r²SCAN molecular dynamics predicts that the N primary knock-on atom (PKA) in Si2N2O (sinoite structure, axes c < b < a, bonded to 3 Si, 200-atom cell at 0 K, kicked along [0.71 -0.33 1], 32° from pointing at a bonded neighbour, on a line that passes 0.9 Å from the Si atom 1.4 Å ahead, one trajectory after a recoil of 29.7 eV) has a closest O-Si approach in the cell of 1.44 Å and a closest Si-Si approach in the cell of 2.36 Å.